compound, symmetry, system, method, remark, result
Cu2 Sn1 Te3 (010), Imm2, d_slab = 6.4 Å, r2SCAN meta-GGA, doubtful: the gap is so narrow that the bands may be crossed or inverted, computed direct band gap 0.218 eV
Cd1 Cl6 In1 Ti1, P312, "neutral interstitial indium (In_i), 27 atoms/cell", HSE06 hybrid DFT, -, computed highest occupied to lowest unoccupied eigenvalue gap 0.271 eV; total magnetic moment per cell 4 Bohr magnetons; maximum local spin moment 1.524 Bohr magnetons
B3 Ga1 N2 P2, Cm, "neutral antisite gallium on the phosphorus sublattice (Ga_P) (next to 3 B), 32 atoms/cell", r2SCAN+SOC, -, mean density of states in a window of roughly ±0.4 eV centred on E_F 0.054 states/eV per atom
Mn1 Mo1 P2, P63/mmc, -, r2SCAN meta-GGA, doubtful, VRH shear modulus G 111.4 GPa; Young's modulus (Voigt–Reuss–Hill average) 267.9 GPa; C11 247.1 GPa; C12 57.84 GPa; C13 119.2 GPa; C33 292.0 GPa
Al2 C1 Ta3, P4132, -, HSE06 hybrid DFT, -, computed highest occupied to lowest unoccupied eigenvalue gap 0.000 eV
mitrofanovite Pt3Te4, R-3m, -, AM05, -, mean density of states in a window of roughly ±0.4 eV centred on E_F 0.345 states/eV per atom
Rh5 Ru7, P-6m2, "silver replacing rhodium (Ag_Rh) (next to 12 Rh), dopant: Ag, 20%", DFT-LDA, -, mean density of states in a window of roughly ±0.4 eV centred on E_F 0.962 states/eV per atom
HfTi2N, Cmmm, "Cr substituting for Ti, 1 in 18", HSEsol, -, mean density of states in a window of roughly ±0.4 eV centred on E_F 0.319 states/eV per atom
S1 Se3 Sn1 V1, Pm, "two-dimensional crystal, layer count 1", HSE06+D3(BJ), doubtful, valence band maximum below the vacuum level 5.99 eV
Co2 Hf3 Si4 (110), C2/m, d_slab = 3.6 Å, r2SCAN meta-GGA, -, mean density of states in a window of roughly ±0.2 eV centred on E_F 0.750 states/eV per atom
Hf1 N1 Zr1, P3m1, -, PET-OMat-S (machine-learned potential), -, average volume per atom 16.0 Å^3/atom
Cs2GeBr3Cl2I, Cm, -, r2SCAN meta-GGA, -, computed electronic band gap 0.95 eV
Ni3Ti-type ZrPd3, -, -, HISS, -, mean density of states in a window of roughly ±0.4 eV centred on E_F 0.142 states/eV per atom
CoPt, P-3m1, "(10-10) surface, 9.2 Å film", DFT (PBEsol), "doubtful: the cells may differ in a second way, such as a distortion that only some of them made, so their differences needn't come from the stated change", surface energy σ 2.02 J m⁻²
ZnHgSe2, Cm, -, DFT (PBEsol), -, formation energy -0.42 eV atom⁻¹
LiYF4, I41/a, "(001) surface, 13.3 Å film", HSE06 hybrid DFT, -, electron affinity (EA) 1.30 eV
3R beta-CuCNS, R3m, "Se substituting for Cu, 1 in 16", MACE-MPA-0 (machine-learned potential), -, ΔE_sub 2.24 eV
B4PAsSb2, R3m, -, HSE06 hybrid DFT, -, computed electronic band gap 1.09 eV
monoclinic tungstia, P21/c, "gallium replacing tungsten (Ga_W) (site 1 of 2), on 1 of 8 sublattice sites", DFT (PBEsol), -, ΔE_sub 8.01 eV
Ge6 Mo1 V1 W1 (100), Fmm2, d_slab = 4.6 Å, r2SCAN meta-GGA, -, work function φ 4.51 eV
Ca2 Ga1 Ir2 Si1, P4mm, -, r2SCAN meta-GGA, -, C33 87.01 GPa; C44 40.19 GPa; Poisson's ratio (Hill) 0.221; longitudinal acoustic velocity (polycrystalline average) 4.384 km s⁻¹; transverse acoustic velocity v_T in polycrystalline form 2.623 km s⁻¹; Debye temperature (elastic) 316.5 K
Bi2 Mg1 Sr2 (100), Cmc21, d_slab = 9.7 Å, r2SCAN+SOC, doubtful: it includes the strain energy of another functional's geometry, surface energy σ 0.72 J m⁻²
RhGe4, P3121, "(10-10) surface, 14.3 Å film", HISS, doubtful: it includes the strain energy of another functional's geometry, surface energy σ 1.13 J m⁻²
B2 Cr5 Ge1, I4/mcm, "neutral carbon interstitial defect (C_i), 32 atoms/cell", MS-B86bl, -, mean density of states in a window of roughly ±0.4 eV centred on E_F 0.897 states/eV per atom